Computed values

rhodium in No. 225, P_{i} diffusion; r2SCAN + harmonic transition-state theory (remark: not checked against measurements; the small cell strains the saddle, raising its energy; most of the impurity would be trapped at vacancies, so a measured diffusivity would be lower); log10 of the diffusivity in m²/s (100 °C): -34.7; log10 of the diffusivity in m²/s (400 °C): -22.0; log10 of the diffusivity in m²/s (800 °C): -16.1; activation energy of diffusion (Arrhenius slope at 400 °C): 2.12 eV; log10 of the diffusion prefactor D0 in m²/s (400 °C): -6.1
titanium trialuminide in No. 139, N_{i} diffusion, in the slowest direction, along [001]; r2SCAN+rVV10 + harmonic transition-state theory on rescaled r2SCAN geometries and vibrations (remark: not checked against measurements); log10 of the diffusivity in m²/s (100 °C): -29.0; log10 of the diffusivity in m²/s (400 °C): -18.3; log10 of the diffusivity in m²/s (800 °C): -13.4; activation energy of diffusion (Arrhenius slope at 400 °C): 1.77 eV; log10 of the diffusion prefactor D0 in m²/s (400 °C): -5.1
added oxygen atom in amorphous TiN, mean over cells, no tunneling; r2SCAN + harmonic transition-state theory (remark: not checked against measurements; a most stable site has a host atom moved to another place, and a lower one may have been missed; leaves out a cell with no converged saddle; for H in metallic glasses such barriers are mostly above the measured ones; a learned potential made the glass; may be off by several orders of magnitude); log10 of the diffusivity in m²/s (25 °C): -65.8; log10 of the diffusivity in m²/s (100 °C): -54.0; log10 of the diffusivity in m²/s (400 °C): -33.0
copper in No. 225, F_{i} diffusion; RPBE + harmonic transition-state theory on rescaled r2SCAN geometries and vibrations (remark: not checked against measurements; most of the impurity would be trapped at vacancies, so a measured diffusivity would be lower); log10 of the diffusivity in m²/s (100 °C): -8.8; log10 of the diffusivity in m²/s (400 °C): -7.9; log10 of the diffusivity in m²/s (800 °C): -7.5; activation energy of diffusion (Arrhenius slope at 400 °C): 0.15 eV; log10 of the diffusion prefactor D0 in m²/s (400 °C): -6.8
copper dialuminide in No. 140, C_{i} diffusion, in the fastest direction, along [001]; r2SCAN+rVV10 + harmonic transition-state theory on rescaled r2SCAN geometries and vibrations (remark: not checked against measurements); log10 of the diffusivity in m²/s (100 °C): -17.0; log10 of the diffusivity in m²/s (400 °C): -11.8; log10 of the diffusivity in m²/s (800 °C): -9.5; activation energy of diffusion (Arrhenius slope at 400 °C): 0.85 eV; log10 of the diffusion prefactor D0 in m²/s (400 °C): -5.4
Ti in P63/mmc, N migration by the interstitial mechanism, in the fastest direction, along [001]; RPBE + harmonic transition-state theory on rescaled r2SCAN geometries and vibrations (remark: the same calculation in r2SCAN missed its lab check on diffusivities); log10 of the diffusivity in m²/s (100 °C): -36.6; log10 of the diffusivity in m²/s (400 °C): -22.9; log10 of the diffusivity in m²/s (800 °C): -16.6; activation energy of diffusion (Arrhenius slope at 400 °C): 2.28 eV; log10 of the diffusion prefactor D0 in m²/s (400 °C): -5.9
trinickel silicide in No. 221, N_{i} diffusion; RPBE + harmonic transition-state theory on rescaled r2SCAN geometries and vibrations (remark: not checked against measurements; reaching this path from the most stable site may cost more); log10 of the diffusivity in m²/s (100 °C): -19.4; log10 of the diffusivity in m²/s (400 °C): -13.2; log10 of the diffusivity in m²/s (800 °C): -10.4; activation energy of diffusion (Arrhenius slope at 400 °C): 1.03 eV; log10 of the diffusion prefactor D0 in m²/s (400 °C): -5.5
tantalum carbide in No. 225, B_{i} diffusion; r2SCAN + harmonic transition-state theory (remark: not checked against measurements; most of the impurity would be trapped at vacancies, so a measured diffusivity would be lower); log10 of the diffusivity in m²/s (100 °C): -24.3; log10 of the diffusivity in m²/s (400 °C): -16.5; log10 of the diffusivity in m²/s (800 °C): -12.9; activation energy of diffusion (Arrhenius slope at 400 °C): 1.29 eV; log10 of the diffusion prefactor D0 in m²/s (400 °C): -6.9
iridium in No. 225, S_{i} diffusion; PBEsol + harmonic transition-state theory on rescaled r2SCAN geometries and vibrations (remark: not checked against measurements; the small cell strains the interstitial, raising its energy; the small cell strains the saddle, raising its energy; most of the impurity would be trapped at vacancies, so a measured diffusivity would be lower); log10 of the diffusivity in m²/s (100 °C): -33.0; log10 of the diffusivity in m²/s (400 °C): -21.1; log10 of the diffusivity in m²/s (800 °C): -15.5; activation energy of diffusion (Arrhenius slope at 400 °C): 1.99 eV; log10 of the diffusion prefactor D0 in m²/s (400 °C): -6.2
Ti5Si3 in P63/mcm, O migration by the interstitial mechanism, in the slowest direction, within the (001) plane; r2SCAN+rVV10 + harmonic transition-state theory on rescaled r2SCAN geometries and vibrations (remark: not checked against measurements); log10 of the diffusivity in m²/s (100 °C): -71.3; log10 of the diffusivity in m²/s (400 °C): -42.0; log10 of the diffusivity in m²/s (800 °C): -28.4; activation energy of diffusion (Arrhenius slope at 400 °C): 4.87 eV; log10 of the diffusion prefactor D0 in m²/s (400 °C): -5.5
Ni in Fm-3m, N migration by the interstitial mechanism, ferromagnetic; r2SCAN + harmonic transition-state theory on rescaled RPBE geometries and vibrations (remark: the same calculation in RPBE missed its lab check on diffusivities; this functional tends to overestimate metals' moments); log10 of the diffusivity in m²/s (100 °C): -24.0; log10 of the diffusivity in m²/s (400 °C): -16.1; log10 of the diffusivity in m²/s (800 °C): -12.4; activation energy of diffusion (Arrhenius slope at 400 °C): 1.32 eV; log10 of the diffusion prefactor D0 in m²/s (400 °C): -6.2
ruthenium monosilicide in No. 221, H_{i} diffusion, no tunneling; r2SCAN + harmonic transition-state theory (remark: not checked against measurements; rough, as the barrier is comparable to kT; most of the impurity would be trapped at vacancies, so a measured diffusivity would be lower); log10 of the diffusivity in m²/s (100 °C): -8.5; log10 of the diffusivity in m²/s (400 °C): -7.7; log10 of the diffusivity in m²/s (800 °C): -7.4; activation energy of diffusion (Arrhenius slope at 400 °C): 0.13 eV; log10 of the diffusion prefactor D0 in m²/s (400 °C): -6.7